Computed values

compound; case; functional; remark; shortest F-W bond length between adsorbate and surface [angstrom]; maximum change in F–H bond length upon adsorption [angstrom]
HF adsorbed on bare W(110); coverage 0.88 per nm², intact; r²SCAN+rVV10; at best metastable, as a reacted form is lower in r2SCAN+rVV10; 2.38; 0.036